DFT results

## gas-phase reaction HfCp2Cl2 + SiH3NHSiH3 → Hf(N(SiH3)2)CpCl2 + CpH, second reactant: a molecular model of an imide bridge; surface modeled: silicon nitride
transition-state theory with Eckart tunneling on PBE0-D3(BJ)//ωB97X-D3(BJ) results
remark: not checked against measurements
log10 of the rate constant in cm³ molecule⁻¹ s⁻¹ (100 °C, high-pressure limit): -32.1
log10 of the rate constant in cm³ molecule⁻¹ s⁻¹ (200 °C, high-pressure limit): -28.8
log10 of the rate constant in cm³ molecule⁻¹ s⁻¹ (300 °C, high-pressure limit): -26.6
log10 of the rate constant in cm³ molecule⁻¹ s⁻¹ (400 °C, high-pressure limit): -25.0